1. amorphous InGaZnO₄ cooled from the melt at 3 K/ps, In atom (bonded to 5 O; to 6 O without the defect; 2.54 Å from the defect) at interstitial H (charge +1; as a hydroxyl; nearest metals Ga at 2.3 Å, In at 2.5 Å, In at 2.8 Å, In at 3.1 Å and Zn at 3.2 Å): HSE06 on r²SCAN geometries (remark: such values missed their lab check, which had only other elements; a learned potential made the glass) indium-115 quadrupolar coupling C_Q -136 MHz